Task: estimate the LAK on r²SCAN geometries result for an O atom (bonded to 1 In, 1 Ga and 1 Zn; 3.46 Å from the defect) at an O vacancy holding one H (charge +1; as H on metal; the missing O was bonded to 2 In and 1 Zn; nearest metals Zn at 1.9 Å, In at 2.1 Å, In at 2.3 Å, Ga at 3.2 Å and Ga at 3.3 Å) in amorphous phase of InGaZnO₄ (270 K/ps quench) (remark: such values missed their lab check; a learned potential made the glass).
Answer: quadrupole coupling C_Q of ¹⁷O 4.19 MHz